Computed values

ScSi₃N₅ in P2₁/m | r2SCAN meta-GGA | density 3.41 g/cm³ | energy above competing phases 68 meV/atom | cohesive energy 6.08 eV/atom
CuSnO3 in Cc | r²SCAN+rVV10 | density 6.92 g/cm³ | energy above competing phases 111 meV/atom | cohesive energy 4.61 eV/atom
SrFe2SiO5 in P21/m | r²SCAN+U | density 4.39 g/cm³ | energy above competing phases 62 meV/atom
NaGaH₄ in P2₁/c | r2SCAN meta-GGA | density 2.65 g/cm³ | energy above competing phases 151 meV/atom | cohesive energy 2.22 eV/atom